Simulation summary

[WC] sphalerite-type cadmium(II) selenide, +2% [110] uniaxial strain, lateral dimensions fixed: E(ε) − E(0) = 2.645 meV atom⁻¹, uniaxial stress (+ tensile, − compressive) = 1.524 GPa
[AM05] Ti4AlC2Se (P-6m2), in the Ti4GaC2Se lattice: mean density of states in a window of roughly ±0.2 eV centred on E_F = 0.255 states/eV per atom
[PET-OMAD-S (machine-learned potential)] GeSi3 (R-3), [0001] axis strained uniaxially by +1%: mean atomic volume = 18.7 Å³ per atom
[r2SCAN+D3(BJ)] zirconium monotelluride (P4/nmm), -1.2% (001) biaxial strain (remark: without LO-TO splitting): highest optical phonon frequency at Γ = 207 cm^-1
[PET-OMat-S (machine-learned potential)] YSc2In3N6 (P3m1): mean atomic volume = 12.8 Å³ per atom
[DFT-HSE06] WPt2Ni (Pmmm): B_0 = 296 GPa
[DFT (LDA)] Nb4As3P (C2): aggregate shear-wave velocity V_S = 3.672 km s⁻¹, θ_D from elastic constants = 478.5 K
[DFT (LDA)] CsAsN2 (Fd-3m) (remark: without LO-TO splitting): highest optical phonon frequency at Γ = 1147 cm^-1
[DFT-r2SCAN] V3B4 (Immm), +2% [100] uniaxial strain, lateral dimensions fixed (remark: without LO-TO splitting): highest optical phonon frequency at Γ = 896 cm^-1
[DFT-HSE06] Ag2GeCdCl6 (R3): mean atomic volume = 24.8 Å³ per atom
[MACE-MPA-0 (machine-learned potential)] W2RhC (P6_3/mmc): lowest zone-center optical phonon frequency (negative if imaginary) = 56.11 cm^-1
[DFT-PBEsol] ScNaSe2 (R3m), in the ScAgSe2 lattice: lowest zone-center optical phonon frequency (negative if imaginary) = 81.09 cm^-1, average high-frequency dielectric constant = 6.781, direction-averaged n(0) = 2.604, birefringence Δn (n_e − n_o) = -0.645